First-principles data

DFT-PBEsol gives monoclinic CoFe intermetallic (C2/m) a shortest interatomic distance involving Co of 2.393 angstrom.